| Crystal | Space group | Method | Remark | Total magnetic moment per atom [Bohr magnetons per atom] |
|---|---|---|---|---|
| AlCoIrTi | #47 | DFT-LDA | - | 0.11 |
| MoZrNb2O8 | #25 | DFT (PBEsol) | doubtful | 0.00 |